Computed values

Calculations on Y3Zn2Ag (P-3m1) with SCAN (remark: doubtful: it includes the strain energy of another functional's geometry) yield a ΔE_mix vs. Pm-3m YAg and Pm-3m YZn of 0.658 meV/atom.